DFT results

Crystal  Case  Theory  Remark  QCC C_Q for Zn-67 [MHz]  Quadrupolar asymmetry parameter η_Q
InGaZnO4 (amorphous, low density, 5.24 g/cm³)  Zn atom (bonded to 3 O; 2.32 Å from the defect) at an O vacancy holding one H (charge +1; as H on metal; the missing O was bonded to 1 In and 2 Zn; nearest metals In at 1.9 Å, Zn at 2.2 Å, Zn at 2.3 Å, Zn at 3.3 Å and In at 4.1 Å)  DFT-r2SCAN  such values missed their lab check; a learned potential made the glass; includes a lasting rearrangement of the glass  48.7  0.54